DFT results

compound, space group, theory, result
V4Co5, "I4/mmm, no. 139", MEAM (force field), shear modulus (Hill average) 56.67 GPa; Young's modulus (Hill average) 153.4 GPa; elastic constant C11 234.8 GPa; elastic constant C12 133.9 GPa; elastic constant C13 147.1 GPa; elastic constant C33 249.1 GPa
CsRbMgFeH6, "P3m1, no. 156", PBEsol, shear modulus (Hill average) 12.96 GPa; Young's modulus (Hill average) 32.44 GPa; highest zone-centre vibration of the computed cell 1629 cm⁻¹; energy of mixing from Rb2MgFeH6 and Cs2MgFeH6 in the P-3m1 structure 1.748 meV/atom; Poisson's ratio (Hill average) 0.251; longitudinal speed of sound in a polycrystal 3.442 km/s
Hf3ZrN3, "R3m, no. 160", SevenNet-0 (machine-learned potential), shear modulus (Hill average) 57.05 GPa; Young's modulus (Hill average) 155.5 GPa; elastic constant C11 276.0 GPa; elastic constant C12 144.7 GPa; elastic constant C13 149.2 GPa; elastic constant C33 260.1 GPa
Co3NiCu3, "R3m, no. 160", EAM (force field), shear modulus (Hill average) 62.82 GPa; Young's modulus (Hill average) 164.8 GPa; elastic constant C11 260.2 GPa; elastic constant C12 106.0 GPa; elastic constant C13 78.74 GPa; elastic constant C33 266.8 GPa
TiNb5Ta2C6, "Amm2, no. 38", PET-OMAD-S (machine-learned potential), shear modulus (Hill average) 124.7 GPa; Young's modulus (Hill average) 320.3 GPa; highest zone-centre vibration of the computed cell 710.3 cm⁻¹; energy of mixing from Ti3TaC3 and Nb3TaC3 in the Cmcm structure -10.36 meV/atom; Poisson's ratio (Hill average) 0.284; longitudinal speed of sound in a polycrystal 6.694 km/s
FrRb4H5, "Immm, no. 71", PET-MAD-S 1.6 (machine-learned potential), shear modulus (Hill average) 8.43 GPa; Young's modulus (Hill average) 20.59 GPa; Poisson's ratio (Hill average) 0.221; longitudinal speed of sound in a polycrystal 2.678 km/s; transverse speed of sound in a polycrystal 1.603 km/s; elastic Debye temperature 172.2 K
ZnCdHg2Te4, "Cm, no. 8", Stillinger-Weber (force field), shear modulus (Hill average) 17.18 GPa; Young's modulus (Hill average) 45.73 GPa; highest zone-centre vibration of the computed cell 256.9 cm⁻¹; energy of mixing from CdHgTe2 and ZnHgTe2 in the P3m1 structure 1.035 meV/atom; Poisson's ratio (Hill average) 0.331; longitudinal speed of sound in a polycrystal 3.119 km/s
Rb2K2LiAgAs2, P-1, MACE-MPA-0 (machine-learned potential), shear modulus (Hill average) 8.52 GPa; Young's modulus (Hill average) 22.04 GPa; highest zone-centre vibration of the computed cell 434.3 cm⁻¹; energy of mixing from RbKLiAs and RbKAgAs in the P21/m structure -14.70 meV/atom; Poisson's ratio (Hill average) 0.293; longitudinal speed of sound in a polycrystal 2.957 km/s